Computed values

compound	symmetry	method	density of states within about 0.2 eV of the Fermi level [states/eV per atom]	Drude plasma energy (mean over directions) [eV]	resistivity times mean free path, ρλ (mean over directions) [10⁻¹⁶ Ω m²]
orthorhombic Y₂Ir₂Ag	Immm, no. 71	r²SCAN	0.483	4.147	15.98